Computed values

HSE06 run on CaPb2TeO6 (R3) finished: magnetic moment per atom = 0.00 μB/atom
r2SCAN run on HfZrN(100) surface (Cmmm) finished: work function φ = 3.57 eV
PBEsol run on Ti7WN8 (Fm-3m) finished: E_f = -1.71 eV per atom
r²SCAN+rVV10, for the best-conducting or the mean polarisation run on Ca2BiMnSe4 (P4/mmm), wavelength: 633, thickness: 10 finished: lowest plasmon energy for the most conductive or the average polarisation = 1.81 eV
LDA run on Hf4CN3 (R-3m), compare: mixture finished: LDA equilibrium volume = 11.37 Å^3/atom, energy of formation ΔEf (DFT-LDA) = -1.862 eV per atom
r2SCAN run on Ba2Mg17 (R-3m) finished: magnetic moment per atom = 0.00 μB/atom
r2SCAN run on B2 MgTl (Pm-3m) finished: calculated E_gap = 0.00 eV; vs experiment: band gap = 0 eV (a metal, no gap)
phonons alone in r²SCAN, at 300 K run on Pd2AgCd (I4/mmm), spin-orbit: if heavy finished: ρph(300 K) from r2SCAN with any SOC correction = 2.17 μΩ·cm, electron λ_mfp (300 K, r2SCAN, any SOC correction applied) = 58.9 nm
r2SCAN run on Sn4MoO11 (P-1) finished: calculated density = 6.47 g/cm^3, energy relative to competing phases = 31 meV per atom, atomization energy per atom = 5.01 eV per atom
r2SCAN run on Li3Ge (P63/mcm) finished: calculated density = 2.31 g/cm^3, energy relative to competing phases = 166 meV per atom, atomization energy per atom = 2.37 eV per atom, total density of states (TDOS) at EF = 0.18 per eV per atom
HSE06 run on CdGa3(CN2)N3 (P3m1) finished: cell volume per atom = 12.2 Å^3/atom
Boltzmann equation in the hybrid HSE06 run on ZrSnO4 (Cmmm), temperature: 300 finished: average lattice thermal conductivity at 300 K from the Boltzmann transport equation (HSE06) = 30.17 W/m-K, κL along the lowest-κ direction at 300 K (HSE06, BTE) = 24.19 W/m-K, lattice thermal conductivity anisotropy ratio κ_max/κ_min at 300 K (BTE, HSE06) = 1.68, HSE06-BTE average phonon linewidth normalized by frequency at 300 K = 1.27 %, wave-like tunneling fraction of κL at 300 K from the Boltzmann transport equation with HSE06 = 1.00 %
TASK run on magnesium silicon nitride (Pmc21) finished: calculated Eg,dir^TASK − Eg,fund^TASK = 0.00 eV
HSE06 run on LiAgIn2Te4 (P2221) finished: calculated E_gap = 1.57 eV
r2SCAN run on Ti4B2S3 (P-6m2) finished: magnetic moment per atom = 0.00 μB/atom
r²SCANh run on ilmenite-type ZnTiO3 (R-3) finished: E_f = -2.69 eV per atom; vs experiment: formation enthalpy = -309.1 kcal/mol (298 K)